First-principles data

[PBEsol ΔSCF on r2SCAN+rVV10 geometries] hydroxylated anatase TiO2(001), with 4.7 terminal OH per nm², surface Ti atom (bonded to 5 O, and to N of the adsorbate; 1.5 Å below the adsorbate-free surface's top heavy atom) beside intact adsorbed SiMe2(NMe2)2, coverage 0.78 per nm² (remark: its lab check passed, but had no case like this; the real surface's full reconstruction is left out; its calibration, in a metal, may not carry over; at best metastable, as a reacted form is lower; less sure, as electrons probably drifted into a level that the hole pulls down; less sure for a transition metal in a compound): Ti 2p3/2 BE (vs. E_vac of the adsorbate-free surface, one-point calibration to experiment) = 462.89 eV
[RPBE ΔSCF on r2SCAN+rVV10 geometries] bare TiN(100), Ti atom (in Cl3Ti; bonded to 3 Cl, and to N and Ti of the surface) of the adsorbed product of the step TiCl4 → TiCl3* + Cl*, coverage 0.86 per nm² (remark: its lab check passed, but had no case like this; not fully relaxed in its magnetic state; its calibration, in a metal, may not carry over; the product may have lower forms; less sure for a transition metal in a compound): Ti 2p3/2 core-level binding energy relative to E_F (calibrated against one experimental peak) = 454.14 eV